Simulation summary

With r2SCAN, we obtain for BaI₂O₆ (C2/c) a mean Ba Bader volume of 24.2 Å3, a mean I Bader volume of 18.6 Å3 and a mean O Bader volume of 16.5 Å3.